{"formula": "(111)-oriented polar orthorhombic ZrO₂ (space group Pca2_1) between short-circuited (0001)-oriented ruthenium electrodes", "case": "6 cation planes thick, hcp Ru strained to fit the film, abrupt single-domain model, polarization counted from cubic fluorite, with 1/2 O removed and 1/2 N added for each outermost cation at its top interface, polarized toward the top interface", "xc": "LDA on r2SCAN+rVV10 geometries", "remark": "not checked against measurements", "shift of the top interface's electron barrier from the stoichiometric interface's [eV]": -0.35}
{"formula": "polar Pca2_1 ZrO₂(001) slab between the Ti faces of two TiN(111) electrodes shorted together", "case": "8 cation planes thick, rock-salt TiN strained to fit the film, abrupt single-domain model, polarization counted from cubic fluorite, with 1/2 O added and 1/2 H added for each outermost cation at its top interface, polarized toward the top interface", "xc": "LDA on r2SCAN+rVV10 geometries", "remark": "not checked against measurements; a band edge is near the Fermi level in r2SCAN+rVV10, so carriers may spill into the film in the reference capacitor; electrons in the film probably pin an interface's barrier in the reference capacitor", "shift of the top interface's electron barrier from the stoichiometric interface's [eV]": 0.32}
{"formula": "a shorted capacitor of polar (Pca21) HfO2 (111) between Ru(0001) electrodes", "case": "6 cation planes thick, hcp Ru strained to fit the film, abrupt single-domain model, polarization counted from cubic fluorite, with 1/2 O removed and 1/2 F added for each outermost cation at its top interface, polarized toward the top interface", "xc": "RPBE on r2SCAN+rVV10 geometries", "remark": "not checked against measurements", "shift of the top interface's electron barrier from the stoichiometric interface's [eV]": -0.11}
{"formula": "(0001)-oriented wurtzite Al₀.₆₇Sc₀.₃₃N between shorted (110)-oriented molybdenum electrodes", "case": "8 cation planes thick, ordered alloy with zigzag chains of the rarer cation, bcc Mo strained to fit the film, abrupt single-domain model, with Al in place of all the outermost cations at its top interface, polarized away from the top interface", "xc": "PBEsol on r2SCAN+rVV10 geometries", "remark": "not checked against measurements", "shift of the top interface's electron barrier from the stoichiometric interface's [eV]": -0.09}